Simulation summary

formula & symmetry & system & functional & surface energy [J/m²] \\
\hline
GdCuHg10Se4S8 & P1 & (011) facet & r2SCAN meta-GGA & 0.3 \\